cubic CdTe(110)/cubic Cu₃NbSe₄(110) interface by r2SCAN+rVV10 => work of interfacial separation 0.533 J/m², smallest cross-interface atomic separation 2.46 Å, interface dipole 0.212 eV
cubic Ir(111)/hexagonal MoP(101̄0) interface by r2SCAN+rVV10 => work of interfacial separation 4.11 J/m², smallest cross-interface atomic separation 2.24 Å, contact potential Vc 0.223 eV
cubic SrTiO₃(100)/tetragonal Cu₂HgSiTe₄(001) interface by r2SCAN+rVV10 => work of interfacial separation 0.658 J/m², smallest cross-interface atomic separation 1.92 Å, interface dipole -2.06 eV
rhombohedral Ca₂AsI(101̄4) with a monoclinic La₂SiO₅(010) overlayer by r2SCAN+rVV10 with HSE06 band edges => valence band offset Ev(La₂SiO₅) − Ev(Ca₂AsI) -3.10 eV, conduction band offset Ec(La₂SiO₅) − Ec(Ca₂AsI) 1.04 eV
hexagonal Zr₂InN(0001)/TiO₂(110) [P4₂/mnm] interface by r2SCAN+rVV10 (remark: this method failed a lab check: work of separation) => work of interfacial separation 3.60 J/m²
Pm-3m TiRu(111) on P63/mmc Ti(0001) by r2SCAN+rVV10 => work of interfacial separation 5.25 J/m², smallest cross-interface atomic separation 2.30 Å, contact potential Vc -0.416 eV
Ti3GeO8 (C222), (110) surface by DFT (r2SCAN) => surface energy σ 1.02 J/m²
CuScSe2 (C2/m) by DFT (r2SCAN) => crystallographic density Dx 5.33 g/cm3, decomposition energy ΔEd (compound minus competing phases) -2 meV atom⁻¹, cohesive energy 4.54 eV/atom [measured: CuScSe2 (trigonal, P-3): density = 5.39 g/cm³ (X-ray)]
cubic Na(100) deposited on tetragonal Cu₂ZnGeTe₄(001) by r2SCAN+rVV10 with HSE06 band edges (remark: this method failed a lab check: a barrier's change between two metals on one substrate) => ΦBn -0.0930 eV, ΦBp 0.482 eV
Mo0.5W0.5S2 on ZrSeS by r2SCAN+rVV10 with HSE06 band edges (remark: this method failed a lab check: barrier for holes) => valence band offset Ev(ZrSeS) − Ev(Mo₀.₅W₀.₅S₂) -0.154 eV
hexagonal TiB₂(0001) deposited on cubic AlAs(111)A by r2SCAN+rVV10 with HSE06 band edges (remark: this method failed a lab check: a barrier's change between two metals on one substrate) => ΦBn 0.776 eV, ΦBp 1.20 eV
monoclinic TaON(100) with an orthorhombic SrCO₃(101) overlayer by r2SCAN+rVV10 with HSE06 band edges => valence band offset Ev(SrCO₃) − Ev(TaON) -0.711 eV, conduction band offset Ec(SrCO₃) − Ec(TaON) 2.61 eV